Task: estimate the CCSD(T)//PBE0-D3(BJ) result for the gas-phase reaction SiH2Cl2 → SiCl2 + H2.
Answer: ΔH_298K for the reaction 148.8 kJ/mol